Compound, System, Theory, Remark, Total detachment energy of 2 H to free atoms at unchanged charge state +2 [eV]
a regular Si-Si bond with added 2 H near the interface of SiO2 on Si0.75Ge0.25(001) strained to Si, 1.6 Å into the Si0.75Ge0.25 from interface 1, HISS, one site in one model; the defect moves or rebonds away from this site; not checked against measurements, 4.36